Computed values

* aqueous [Ce(SO4)2(OH)(H2O)3]⁻, distorted dodecahedral, singlet, ligand bound by 4 sulfuryl O; ligand, in any protonation state: sulfate: ωB97M-V/SMD//B3LYP-D4 with no outer waters IAO partial charge of Ce 1.28 e, mean intrinsic atomic orbital (IAO) charge per SO₄ ligand -1.31 e, mean net charge per inner-sphere water molecule in the intrinsic atomic orbital basis 0.19 e, OH ligand charge (IAO) -0.23 e, max q_IAO(H) 0.434 e
* interstitial H at the Σ5 (310)[001] symmetric tilt grain boundary in bcc Mo, coverage of 1 H per 0.31 nm² of grain boundary, strained in tension perpendicular to the boundary at 0 K without Poisson contraction, 52-site bicrystal supercell with a smallest lateral dimension of 5.2 Å and boundaries separated by 13 Å: RPBE (remark: not checked against measurements; too small to tell from the scatter between runs) relative change in theoretical tensile strength from the clean GB -5.4 %
* layer of atomic O on the Ni-terminated δ-Ni2Si(100) surface, axes b < a < c, 9.6 O atoms/nm²: RPBE on rescaled rev-vdW-DF2 geometries (remark: the same calculation in rev-vdW-DF2 missed its lab check on pure metals; the clean slab may be magnetic; metastable, as a structure with another adatom moved lies lower) mean adsorption energy per O atom (O taken from gaseous H2O minus H2, negative if exothermic) 0.45 eV
* gas-phase TS connecting the reactants HfI₄ and SiH(NH₂)₃ with the products HfHI₃ and SiI(NH₂)₃, singlet path; second reactant: a molecular model of a hydride on nitride; surface modeled: silicon nitride: ωB97X-D3(BJ) (remark: another of the model's groups binds in the highest saddle, which may lie too low) absolute value of the imaginary frequency 77 cm-1, r(Hf–Si) for the extra bond linking the two reactants 3.10 Å, Mayer bond order for the additional inter-reactant Hf-Si bond 0.15, r(Hf–N) for the extra bond linking the two reactants 2.34 Å, Mayer bond order for the additional inter-reactant Hf-N bond 0.44, net charge of the first reactant fragment from Hirshfeld population analysis -0.16 e
* NH2 adsorbed on Ru(0001) precovered with 1.9 acac per nm², 1.59 nm² cell, acac: acetylacetonate: rev-vdW-DF2 (remark: this method missed its lab check on clean surfaces; the clean surface's cell may differ in width) change in adsorbate binding energy from the clean surface (positive = weakened, negative = strengthened) 0.02 eV
* ZnInGaO4 [R3m], vacancy on O's site, ordered model, (1 Ga + 3 In)-coordinated O site, neutral, 1e20 defects/cm³: HSE06 (partly with r2SCAN force constants) + T-matrix and Boltzmann transport (remark: the same calculation in r2SCAN missed its lab check; the real, disordered material conducts heat much less well; a lower structure may have been missed; this charge state may not be the stable one) mean phonon relaxation rate due to defect scattering at 0.5 THz 0.062 ns⁻¹, mean phonon relaxation rate due to defect scattering at 1 THz 1.1 ns⁻¹, mean phonon relaxation rate due to defect scattering at 1.5 THz 8.6 ns⁻¹, mean phonon relaxation rate due to defect scattering at 2 THz 120 ns⁻¹, mean phonon relaxation rate due to defect scattering at 3 THz 59 ns⁻¹, mean phonon relaxation rate due to defect scattering at 4 THz 87 ns⁻¹
* monoclinic La₆Ge₃I₅ [C2/m, no. 12], structure optimized with r2SCAN, axes chosen so that a > c > b: r2SCAN + Boltzmann transport with a constant mean free path (remark: not checked against measurements; without dispersion, so weakly bound layers or chains may lie too far apart) orbital MR (B ⊥ I, Bλ = 100 T nm, three-axis average) 2.9 %, orbital MR (B ⊥ I, Bλ = 1000 T nm, three-axis average) 75 %, longitudinal orbital MR ratio [ρ(B) − ρ(0)]/ρ(0) at Bℓ = 100 T nm, three-axis mean 0.99 %, longitudinal orbital MR ratio [ρ(B) − ρ(0)]/ρ(0) at Bℓ = 1000 T nm, three-axis mean 13 %
* polar orthorhombic (Pca21) ZrO₂ with Ge on 6.25% of the cation sites, (111) film, biaxial strain ε = -1%, one quasi-random cation arrangement in a Zr₃₀Ge₂O₆₄ cell: r²SCAN (remark: not checked against measurements) a-axis lattice parameter 5.306 Å, unit-cell parameter b 5.028 Å, unit-cell parameter c 5.062 Å
* cyclo[CH(SiH₃)CHCHCHCH]* ⟶ cyclo[CH(SiH₂)CHCHCHCH]* + H* on CoSi₂(111) with Si termination: rev-vdW-DF2 (remark: DFT didn't follow the whole path) stretched Si-H bond length in the TS geometry (bond breaking) 1.52 Å, modulus of the imaginary harmonic frequency of the transition structure on a rigid slab 127 cm-1, net Bader charge of the adsorbate at the transition state -0.74 e, ZPE difference between transition state and initial state -0.07 eV
* AlMe2(OiPr) adsorbed on a free monolayer of MoS2, coverage 0.72 per nm², intact: HSE06-D3//r2SCAN+rVV10 (remark: not checked against measurements; counts from the monomer, though the vapour can be largely dimers) adsorption energy, negative when adsorption is favourable -0.96 eV
* amorphous phase of In-Ga-Zn-O with 1:2:1 cation stoichiometry, O atom (bonded to 2 In and 1 Ga; 3.80 Å from the defect) at an O vacancy holding one H (charge +1; as H on metal; the missing O was bonded to 1 In and 2 Ga; nearest metals Ga at 1.8 Å, In at 1.9 Å, Ga at 2.2 Å, Ga at 3.6 Å and Ga at 3.7 Å): HSE06 on r2SCAN geometries (remark: such values missed their lab check; a learned potential made the glass; includes a lasting rearrangement of the glass) NQCC C_Q for ¹⁷O 5.23 MHz
* Pt [Fm-3m], free-standing 0.64 nm diameter [110] nanowire, 6 atoms per repeat: RPBE on rescaled PBEsol geometries highest atom-resolved magnetic moment 0.46 μB, lowest site magnetic moment (largest moment taken as positive) 0.40 μB, Σμ_i over all atoms in the 6-atom cell 2.64 μB